DFT results

Ge–Ba pair (neutral atoms, isolated), lowest electronic state found, unrestricted calculation by scalar-relativistic r2SCAN → net number of unpaired electrons at 0.3 Å 0.00, net number of unpaired electrons at 0.35 Å 0.00, net number of unpaired electrons at 0.4 Å 2, net number of unpaired electrons at 0.5 Å 2, net number of unpaired electrons at 0.6 Å 6, net number of unpaired electrons at 0.7 Å 4
Nb–W pair (neutral atoms, isolated), lowest electronic state found, unrestricted calculation by scalar-relativistic r2SCAN → net number of unpaired electrons at 0.8 Å 1, net number of unpaired electrons at 0.9 Å 1, net number of unpaired electrons at 1 Å 1, net number of unpaired electrons at 1.1 Å 1, net number of unpaired electrons at 1.2 Å 1, net number of unpaired electrons at 1.3 Å 1